Calculated properties

DFT-PBE predicts that trigonal BiCuO2 (space group No. 156) (at 8 gigapascals) has an average electron effective mass of 0.54 mₑ.
DFT (LDA) predicts that rhombohedral AlC2CuO6 (space group No. 148) has an average electron effective mass of 1.11 mₑ.
PBE+D3 gives monoclinic MgO2Zn (space group No. 12) (under uniaxial strain of -3.6% in the [100] direction) an average electron effective mass of 0.28 mₑ.
PBE+D4 predicts that trigonal Ga4Se3Te (space group No. 156) (under uniaxial strain of +0.75% in the [1-100] direction) has an average electron effective mass of 0.08 mₑ.
LAK predicts that orthorhombic F14GeSiTl6 (space group No. 65) (at 1.5 gigapascals) has an average electron effective mass of 0.49 mₑ.
DFT-PBEsol gives rhombohedral AlGaIn2O6 (space group No. 146) ((0001)-plane biaxial strain: -1.2%) an average electron effective mass of 0.23 mₑ.
SCAN gives tetragonal CaO6PbTi2 (space group No. 121) (using the PbCaHf2O6 cell parameters) (remark: doubtful) an average electron effective mass of 0.89 mₑ.
WC gives Cu2ScGaO4 (space group P-3m1) an average electron effective mass of 0.47 mₑ.
DFT-PBEsol predicts that Zr4SiO10 (space group R-3m) has an average electron effective mass of 2.20 mₑ.
PBE+D4+SOC predicts that orthorhombic SSeTe2Zn4 (space group No. 38) (at 4 gigapascals) has an average electron effective mass of 0.13 mₑ.
DFT (LDA) gives triclinic AsO8SbV2 (space group No. 1) (remark: doubtful) an average electron effective mass of 2.50 mₑ.
GFN1-xTB (tight binding) gives WSeS (space group P-3m1) (+2.4% uniaxial strain along [1-100]) an average electron effective mass of 0.55 mₑ.
AM05 predicts that rhombohedral AgAu3O2 (space group No. 166) has an average electron effective mass of 0.82 mₑ.
DFT-PBE predicts that zinc-blende GaP (space group F-43m) has an average electron effective mass of 0.31 mₑ. As measured, it has an electron mass of 0.35 m_e (zincblende, X minimum).
DFT-PBEsol gives ZrSnO4 (space group C2) (+0.5% biaxial strain in the (001) plane) an average electron effective mass of 0.79 mₑ.
DFT-PBEsol gives monoclinic CdGe2O7Sn (space group No. 5) ((001)-plane biaxial strain: -1.6%) an average electron effective mass of 0.24 mₑ.
DFT-r2SCAN gives tetragonal CdGaInSe4 (space group No. 82) ((110)-plane biaxial strain: -3%) an average electron effective mass of 0.15 mₑ.
DFT (LDA) gives monoclinic PbSSeSn (space group No. 6) an average electron effective mass of 0.13 mₑ.
DFT-r2SCAN predicts that wurtzite boron phosphide has an average electron effective mass of 0.34 mₑ. As measured, BP (zincblende, F-43m) has an electron mass of 0.67 m_e (300 K).
DFT-PBEsol predicts that SiO2 (space group P6222) (-1% uniaxial strain along [0001]) has an average electron effective mass of 0.52 mₑ. In the lab, SiO2 (amorphous) shows an electron mass of 0.5 m_e (film, tunnelling effective mass, thermally grown thin oxide, Fowler-Nordheim tunnelling).
DFT-r2SCAN predicts that tetragonal Ba2O6SnZr (space group No. 123) (using the Pb2ZrSnO6 cell parameters) has an average electron effective mass of 0.33 mₑ.
DFT-PBE gives orthorhombic BIn2N3 (space group No. 36) an average electron effective mass of 0.15 mₑ.
DFT-PBEsol gives orthorhombic SSe2TeZn4 (space group No. 40) an average electron effective mass of 0.09 mₑ.
DFT-PBE predicts that monoclinic Al3AsSb2 (space group No. 8) has an average electron effective mass of 0.11 mₑ.